First-principles data

formula  case  theory  remark  isotropic ⁶⁹Ga hyperfine coupling a [MHz]  axial ⁶⁹Ga hyperfine coupling b (A∥ = a + 2b) [MHz]
α-gallium nitride  Cd-Si pair (CdGa–SiGa), charge +1, spin 1/2, about C1 symmetry, nucleus: Ga with 4 N at 1.92 to 1.99 Å, 1.95 Å from the atom with the most spin  r2SCAN on HSE06 geometries  the isotropic part lacks core polarization; in a test radical the isotropic part was over 25% off the all-electron value  -77.4  1.45
monoclinic gallium oxide  Hf-O pair (Hf_Ga–Oᵢ), charge 0, spin 1/2, on the Ga site with 6 O at a mean 2.00 Å, about C1 symmetry, nucleus: Ga with 6 O at 1.86 to 2.19 Å, 3.34 Å from the atom with the most spin  DD-PBE0 on HSE06 geometries  this charge is never the stable one; the isotropic part lacks core polarization  -30.3  0.87